compound & space group & system & functional & remark & result & observed \\
\hline
Mg$_{4}$Se$_{5}$Zn & R3m & (11$\bar{2}$0) surface, film 8.3 angstroms in thickness & HLE17 & - & CBM depth below vacuum 4.04 eV & - \\
CoFeSi & Pnma & - & PET-OMat-S (machine-learned potential) & - & average volume per atom 10.9 Å^3/atom & - \\
AuAg3 & Cmcm & - & hybrid DFT (HSE06) & - & calculated bandgap energy 0.00 eV & - \\
zinc-blende InP & F-43m & (110) surface, 14.5 Å film & GW (G0W0@PBEsol) & - & calculated minimum direct band gap 1.633 eV & bulk InP (cubic (-43m), F-43m): band gap 1.35 eV \\
S$_{10}$Ta$_{2}$W$_{3}$ & P1 & - & HSE06+D3(BJ) & - & average DOS within approximately ±0.4 eV of the Fermi level 0.228 states/eV per atom & - \\
BMg$_{2}$Pd$_{4}$Pt$_{2}$ & I4/mmm & - & optB86b-vdW & doubtful: it includes the strain energy of another functional's geometry & mixing enthalpy with respect to Fm$\bar{3}$m Mg$_{2}$Pt$_{6}$B and Fm$\bar{3}$m Mg$_{2}$Pd$_{6}$B -15.39 meV per atom & - \\
AlFeSi & I4mm & - & HISS & - & average DOS within approximately ±0.4 eV of the Fermi level 0.109 states/eV per atom; DOS spin polarization near E$_{F}$ 95.80 %; largest on-site spin moment 1.557 Bohr magnetons & - \\
Al$_{2}$Mg$_{3}$Pd$_{4}$ & P$\bar{3}$m1 & - & hybrid DFT (HSE06) & - & average DOS within approximately ±0.4 eV of the Fermi level 0.318 states/eV per atom & - \\
C$_{3}$Ta$_{2}$Ti$_{2}$ & C2/m & (001) surface, film 10.4 angstroms in thickness & DFT (r2SCAN) & - & surface energy per unit area 2.38 J/m2 & - \\
PtRh$_{4}$Ti$_{5}$ & P4/mmm & (110) surface, film 8.2 angstroms in thickness & DFT-LDA & - & average DOS within approximately ±0.2 eV of the Fermi level 1.114 states/eV per atom & - \\
Hf$_{4}$SSe$_{6}$Te & Cm & - & r2SCAN+D3(BJ)-ATM & - & average volume per atom 26.1 Å^3/atom & - \\
Nb4WCr3N4 & Amm2 & neutral Cr vacancy (14-fold site), 24-atom cell, from the pure elements & DFT (PBEsol) & - & energy of formation 3.24 eV & - \\
Heusler CuNi$_{2}$Sb & - & - & PBEsol+DMFT & - & largest long-lived d-shell local moment in the paramagnetic state 0.043 Bohr magnetons; largest unscreened (instantaneous) d-shell local moment 0.919 Bohr magnetons & - \\
CN$_{4}$NbTa$_{4}$ & P3m1 & - & DFT (r2SCAN) & - & average DOS within approximately ±0.4 eV of the Fermi level 0.303 states/eV per atom & - \\
B$_{4}$LaW & Cmmm & - & PBEsol+SOC & - & calculated bandgap energy 0.00 eV & - \\
CaAs2 & Pnma & (010) surface, 9.4 Å film & hybrid DFT (HSE06) & - & calculated bandgap energy 1.37 eV & - \\